When sodium lanthanum titanate (space group #123) (+5.4% shear deformation between [100] and [001]) is calculated with PBEsol0, the calculated VBM–CBM gap is 4.05 eV.
When AlBNAs (space group P-6m2) (at 0.5 GPa) is calculated with PBE+D4, the volume per atom is 15.9 A^3/atom.
When AlAs₃Lu₂ (space group #187) is calculated with PET-MAD-S 1.6 (machine-learned potential), the lowest Γ-point phonon frequency excluding acoustic modes (imaginary reported as negative) is 44.24 cm⁻¹.
When CoFeO₄Y (space group #2) is calculated with r2SCAN meta-GGA, the net magnetization is 0.00 Bohr magnetons per atom.
When GaInN₃Sc (space group #156) is calculated with GW (G0W0@PBE), the calculated VBM–CBM gap is 2.16 eV.
We ran r²SCAN+D3(BJ) on AlAs₂B₃N₆ (space group #156) (at 1 GPa) and found that its volume per atom is 10.5 A^3/atom.
We ran revTPSS on rock salt chromium nitride (space group #225) (remark: not the ground state) and found that its net magnetization is 1.34 Bohr magnetons per atom.
We ran DFT (PBE) on GeSi₇ (space group #160) (fixed PbSi₇ cell) and found that its calculated VBM–CBM gap is 0.64 eV.
When CoIr₂Si₆ (space group #139) is calculated with SCAN (remark: doubtful: it includes the strain energy of another functional's geometry), the ΔE_f is -0.52 eV/atom.
We ran PBE+U on AgCrLaO₄ (space group #129) and found that its lattice parameter a is 3.960 Å and its lattice parameter c is 12.35 Å.
We ran DFT (PBEsol) on BiGeSbTe₄ (space group #12) and found that its ΔE_f is -0.02 eV/atom.
When Co₃RuSi₈ (space group #166) (+2.4% axial strain along [11̄00] at fixed cross-section) is calculated with DFT (PBE), the D(E) averaged from about 0.4 eV below to about 0.4 eV above E_F is 0.392 states/eV per atom, the strain energy per atom is 5.797 meV/atom and the axial stress under uniaxial loading (tensile positive) is 5.602 GPa.